First-principles data

wurtzite ZnS (P63mc), (11-20) surface, 5.8 Å film; GGA-PBEsol (remark: doubtful: it includes the strain energy of another functional's geometry); surface energy: 0.59 J/m²
Ti₂NCl (11-20) (P-6m2), 9.0 Å thick; DFT-LDA (remark: doubtful: it includes the strain energy of another functional's geometry); surface energy: 1.46 J/m²
Ga3PAsSb (P3m1), (11-20) surface, 8.1 Å film; GGA-PBE (remark: doubtful: it includes the strain energy of another functional's geometry); surface energy: 0.45 J/m²
WTiO₄ (100) (I-4m2), 5.8 Å thick; r²SCAN (remark: doubtful: it includes the strain energy of another functional's geometry); surface energy: 1.42 J/m²